Computed values

HSE06+D3 predicts that a sheet of SnTeS4 (space group C2/m) (5 layers) (remark: doubtful: the cell may not be fully relaxed) has a computed bandgap energy of 1.23 eV.

HSE06 gives triclinic Ag₂HPS₄ (space group P1) a computed bandgap energy of 2.96 eV.

r2SCAN predicts that the tetragonal BaMg₂AgSi (1 0 0) surface (space group I4mm) (6.8 Å film) has a computed bandgap energy of 0.00 eV.

HSE06 gives monoclinic TaNb₂W₈ (space group C2/m) a computed bandgap energy of 0.00 eV.

HSE06 predicts that tetragonal Ti₅GeSb₂ (space group I4/mcm) has a computed bandgap energy of 0.00 eV.

HISS predicts that a (0001) slab of cobalt metal (about 10 Å thick) has a computed bandgap energy of 0.00 eV.

r2SCAN gives the trigonal NbV₅ (10-10) surface (space group P-3m1) (7.4 Å film) a computed bandgap energy of 0.00 eV.

PBEsol gives Ti10Zn8AlGa (space group I4/mmm) a computed bandgap energy of 0.00 eV.

r2SCAN predicts that a (110) slab of Sc₃RuAg₂ (about 9 Å thick (on the ordered crystal's own axes), with Mg for the outermost Ag) has a computed bandgap energy of 0.00 eV.

vdW-DF2 gives In3GaAs2SbP (space group C2) a computed bandgap energy of 0.00 eV.

HSE06 predicts that tetragonal MgNi₂P₂ (space group I4/mmm) has a computed bandgap energy of 0.00 eV.

HSE06 predicts that orthorhombic RhAsTe (space group Pca2₁) has a computed bandgap energy of 0.97 eV.

HSE06 gives orthorhombic ordered Hf₀.₂₅Ti₀.₇₅O₂ (space group Immm) a computed bandgap energy of 3.58 eV.

HSE06 gives Sr4CdCuP2As2 (space group Cm) a computed bandgap energy of 0.00 eV.

PBEsol gives MoIr5 (space group C2/m) a computed bandgap energy of 0.00 eV.

HSE06 gives the tetragonal BaPbCl₄ (1 0 1) surface (space group P4/mmm) (8.2 Å film) a computed bandgap energy of 4.43 eV.

optB88-vdW predicts that monoclinic Mg₃Y₂Co₂ (space group P2/m) has a computed bandgap energy of 0.00 eV.

r2SCAN predicts that tetragonal Hf₅AlPb₂ (space group I4/mcm) has a computed bandgap energy of 0.00 eV.

HSE06 predicts that the (100) surface of Li2BaSiTe4 (space group I-42m) (15.0 Å film) has a computed bandgap energy of 1.80 eV.

HISS predicts that the orthorhombic ordered Ga₀.₄Al₀.₆As₀.₈Sb₀.₂ (0 1 0) surface (space group Imm2) (4.1 Å film) has a computed bandgap energy of 2.14 eV.

HSEsol gives monoclinic BaSr₄Ca₈ (space group C2/m) a computed bandgap energy of 0.00 eV.

HSE06 gives a (10-11) film of LaZn2As2 (about 10 Å thick (on the ordered crystal's own axes), with Li for the outermost Zn) a computed bandgap energy of 0.00 eV.

HISS predicts that orthorhombic La₃Pd₂Au₃ (space group Cmcm) has a computed bandgap energy of 0.00 eV.

r2SCAN+D3(BJ)-ATM+SOC gives the (110) surface of TiNbMoAl (space group P4mm) (6.9 Å film) a computed bandgap energy of 0.00 eV.